DFT results

We ran RPBE on Ru at the Σ3 (110) twist grain boundary in bcc Mo (one solute atom per 0.84 nm²) (remark: the same calculation in r2SCAN missed its lab check) and found that its minimum segregation energy over all sites, relative to a substitutional site in bulk Mo (negative if bound) is -0.39 eV.
We ran r²SCAN on P at the Mo(110)/β-Si3N4(0001) coincidence interface (substituting on the most open Mo site, one solute atom per 1.05 nm², matched at 15:2 surface cells, rotated by 19.5°, Si3N4 strained by 3.6% and 1.5%) (remark: not checked against measurements; an idealized interface, with no sites tried inside the Si3N4) and found that its solute binding energy relative to a substitutional site in bulk Mo, negative if bound is -1.64 eV.
When Sn at the coincidence interface of Mo(110) with TiN(001) (one solute atom per 0.84 nm², matched at 12:10 surface cells, rotated by 26.2°, TiN strained by -1.9% and -4.1%) is calculated with r²SCAN (remark: not checked against measurements; an idealized interface, with no sites tried inside the TiN), the minimum segregation energy over all sites, relative to a substitutional site in bulk Mo (negative if bound) is -0.57 eV.
We ran GGA-PBEsol on S segregant at the Al-terminated Mo(110)/α-Al2O3(0001) coincidence interface (0.77 nm² of interface per solute atom, surface cell ratio 11:4, relative rotation 7.1°, residual Al2O3 strain 2.4% / -3.9%) (remark: not checked against measurements; an idealized interface, with no sites tried inside the Al2O3; the cell's two interfaces act on each other across the thin layer) and found that its minimum segregation energy over all sites, relative to a substitutional site in bulk Mo (negative if bound) is -2.40 eV.